{"formula": "Co1 Fe2 O7 Sc2", "sg": "P63mc", "xc": "r²SCAN+U", "theoretical density [g/cm^3]": 4.51, "energy above the lowest-energy combination of other phases [meV atom⁻¹]": 43}
{"formula": "Be3 N4 W1", "sg": "P-43m", "xc": "r2SCAN", "theoretical density [g/cm^3]": 6.20, "energy above the lowest-energy combination of other phases [meV atom⁻¹]": 21, "cohesive energy (E_coh) [eV per atom]": 5.77}
{"formula": "Al2 As1 Au5 Sr1", "sg": "Pmm2", "xc": "r2SCAN", "theoretical density [g/cm^3]": 11.30, "energy above the lowest-energy combination of other phases [meV atom⁻¹]": 57, "cohesive energy (E_coh) [eV per atom]": 3.73, "total density of states (TDOS) at EF [per eV per atom]": 0.21}
{"formula": "SrFe4Sb12", "sg": "Im-3", "xc": "r2SCAN", "theoretical density [g/cm^3]": 7.50, "energy above the lowest-energy combination of other phases [meV atom⁻¹]": 41, "cohesive energy (E_coh) [eV per atom]": 3.10, "total density of states (TDOS) at EF [per eV per atom]": 0.27}
{"formula": "Ge1 Mn1 Ti1", "sg": "P-62m", "xc": "r2SCAN", "theoretical density [g/cm^3]": 6.37, "energy above the lowest-energy combination of other phases [meV atom⁻¹]": -100, "cohesive energy (E_coh) [eV per atom]": 4.51, "total density of states (TDOS) at EF [per eV per atom]": 0.36}
{"formula": "α-AgGaO2", "sg": "R-3m", "xc": "r²SCAN+rVV10", "theoretical density [g/cm^3]": 7.35, "energy above the lowest-energy combination of other phases [meV atom⁻¹]": -67, "cohesive energy (E_coh) [eV per atom]": 4.44}
{"formula": "C2 Ca2 Ga1 N5", "sg": "P21/m", "xc": "r2SCAN", "theoretical density [g/cm^3]": 2.92, "energy above the lowest-energy combination of other phases [meV atom⁻¹]": 70, "cohesive energy (E_coh) [eV per atom]": 5.50}
{"formula": "Bi1 Ge1 Te1", "sg": "P-3m1", "xc": "vdW-DF3-opt2", "theoretical density [g/cm^3]": 7.41, "energy above the lowest-energy combination of other phases [meV atom⁻¹]": 115, "total density of states (TDOS) at EF [per eV per atom]": 0.09}
{"formula": "Ga2 O3 Pd1", "sg": "P21/m", "xc": "r2SCAN", "theoretical density [g/cm^3]": 7.10, "energy above the lowest-energy combination of other phases [meV atom⁻¹]": 63, "cohesive energy (E_coh) [eV per atom]": 4.73, "total density of states (TDOS) at EF [per eV per atom]": 0.21}
{"formula": "MnCoBe4", "sg": "P63mc", "xc": "r2SCAN", "theoretical density [g/cm^3]": 4.74, "cohesive energy (E_coh) [eV per atom]": 4.16, "total density of states (TDOS) at EF [per eV per atom]": 0.219}
{"formula": "Ba1 Gd2 K2 O5", "sg": "R3m", "xc": "r2SCAN", "theoretical density [g/cm^3]": 5.75, "energy above the lowest-energy combination of other phases [meV atom⁻¹]": 59, "cohesive energy (E_coh) [eV per atom]": 5.43}
{"formula": "Cu4MoO5", "sg": "Cm", "case": "no spin", "xc": "r2SCAN", "theoretical density [g/cm^3]": 5.38, "cohesive energy (E_coh) [eV per atom]": 4.65}
{"formula": "Al31 C6", "sg": "R-3", "case": "ISPIN = 1", "xc": "r2SCAN", "theoretical density [g/cm^3]": 2.84, "cohesive energy (E_coh) [eV per atom]": 4.28, "total density of states (TDOS) at EF [per eV per atom]": 0.245}
{"formula": "PtZrIrS5", "sg": "C2/m", "xc": "r²SCAN+rVV10", "theoretical density [g/cm^3]": 6.93, "energy above the lowest-energy combination of other phases [meV atom⁻¹]": 81, "cohesive energy (E_coh) [eV per atom]": 5.31}
{"formula": "Ta2RuAu", "sg": "P4/mmm", "xc": "r2SCAN", "theoretical density [g/cm^3]": 16.35, "energy above the lowest-energy combination of other phases [meV atom⁻¹]": 59, "cohesive energy (E_coh) [eV per atom]": 6.64, "total density of states (TDOS) at EF [per eV per atom]": 0.71}
{"formula": "Fe2 O5 Sr1", "sg": "C2/m", "xc": "r²SCAN+U", "theoretical density [g/cm^3]": 4.74, "energy above the lowest-energy combination of other phases [meV atom⁻¹]": 54, "total density of states (TDOS) at EF [per eV per atom]": 0.20}
{"formula": "Au1 Bi1 Hf1 Te4", "sg": "P-3m1", "xc": "r²SCAN+rVV10", "theoretical density [g/cm^3]": 8.32, "energy above the lowest-energy combination of other phases [meV atom⁻¹]": 116, "cohesive energy (E_coh) [eV per atom]": 3.71, "total density of states (TDOS) at EF [per eV per atom]": 0.23}
{"formula": "Au3SbSe4", "sg": "P-1", "xc": "r²SCAN+rVV10", "theoretical density [g/cm^3]": 8.71, "energy above the lowest-energy combination of other phases [meV atom⁻¹]": 19, "cohesive energy (E_coh) [eV per atom]": 3.26}
{"formula": "La1 Mg3 N3", "sg": "P-6m2", "xc": "r2SCAN", "theoretical density [g/cm^3]": 4.51, "energy above the lowest-energy combination of other phases [meV atom⁻¹]": 257, "cohesive energy (E_coh) [eV per atom]": 4.19}
{"formula": "Al1 Co1 Ga1", "sg": "Cmcm", "xc": "r2SCAN", "theoretical density [g/cm^3]": 6.28, "energy above the lowest-energy combination of other phases [meV atom⁻¹]": 46, "cohesive energy (E_coh) [eV per atom]": 4.03, "total density of states (TDOS) at EF [per eV per atom]": 0.19}
{"formula": "Ag2 O4 Zn3", "sg": "P1", "xc": "r2SCAN", "theoretical density [g/cm^3]": 6.55, "energy above the lowest-energy combination of other phases [meV atom⁻¹]": 82, "cohesive energy (E_coh) [eV per atom]": 3.45}
{"formula": "In2C", "sg": "P2", "xc": "r2SCAN", "theoretical density [g/cm^3]": 6.21, "cohesive energy (E_coh) [eV per atom]": 4.12, "total density of states (TDOS) at EF [per eV per atom]": 0.30}
{"formula": "Bi2 Ca1 Se3 Te1", "sg": "C2/m", "xc": "r2SCAN", "theoretical density [g/cm^3]": 6.17, "energy above the lowest-energy combination of other phases [meV atom⁻¹]": 42, "cohesive energy (E_coh) [eV per atom]": 3.25}
{"formula": "Al1 O5 Ru1 V1", "sg": "P21/c", "xc": "r2SCAN", "theoretical density [g/cm^3]": 5.67, "energy above the lowest-energy combination of other phases [meV atom⁻¹]": 17, "cohesive energy (E_coh) [eV per atom]": 5.95}